{"compound": "hydroxylated alpha-phase Al₂O₃ (0001) with 15.3 × 10¹⁴ bridging OH groups per cm²", "system": "surface O atom (bonded to 2 Al, and to Si of the adsorbate; accepting an H bond from O; 0.2 Å above the adsorbate-free surface's top heavy atom) beside the adsorbed product of the step O-H* + Si(nPr)Cl3 → O-Si(nPr)Cl2* + HCl, areal coverage of 0.73 per square nanometer", "method": "r²SCAN+rVV10", "remark": "the product may have lower forms", "shortest O-Al bond distance [Å]": 1.86, "largest bonded O–Al distance [Å]": 2.15, "length of the O-Si bond to the adsorbed species [Å]": 1.61, "H···acceptor distance of the hydrogen bond accepted from O [Å]": 2.28}